Calculated properties

* hexafluoroacetylacetone (enol) adsorbed on bare cubic TaN(100), distorted, coverage 0.65 per nm², intact: r2SCAN+rVV10 (remark: the thin slab distorts; the surface is metastable, as it has a lower form) length of the shortest adsorbate-to-surface C-Ta bond 2.34 angstrom, length of the shortest adsorbate-to-surface O-Ta bond 2.10 angstrom, largest change in C-O bond length on adsorption 0.185 angstrom, maximum adsorption-induced C–C bond length change 0.118 angstrom, largest change in O-H bond length on adsorption -0.034 angstrom